- atomic Cl adsorbed on Si-terminated NiSi2(111) precovered with 3.5 N(CH3)2 per nm², 1.15 nm² cell: rev-vdW-DF2 (remark: this method missed its lab check on clean surfaces) adsorption energy (negative if bound) -3.42 eV, change in adsorption energy from the clean surface (positive if weaker) 0.15 eV
- SiF4 adsorbed on the hydroxylated (010) surface of β-Ga2O3 bearing 5.8 terminal OH/nm² and 5.8 bridging OH/nm², molecular adsorbate, areal density 0.73 nm⁻²: ωB97M-V//r2SCAN+rVV10 (remark: not checked against measurements; a bond of the surface opens) adsorption energy (negative if bound) -2.08 eV
- 1,3-C6H8 on C2H5-precovered Ru(0001) (4.9 nm⁻²), 1.02 nm² cell, chd: 1,3-cyclohexadiene: rev-vdW-DF2 (remark: this method missed its lab check on clean surfaces; the layer has a lower arrangement that the search missed; the search may have missed a lower arrangement of the layer) adsorption energy (negative if bound) -0.80 eV, change in adsorption energy from the clean surface (positive if weaker) 1.67 eV
- CHF3 on the pristine bixbyite Y2O3 (111) surface, molecular adsorbate, areal density 0.52 nm⁻²: ωB97M-V//r2SCAN+rVV10 (remark: not checked against measurements) adsorption energy (negative if bound) -0.78 eV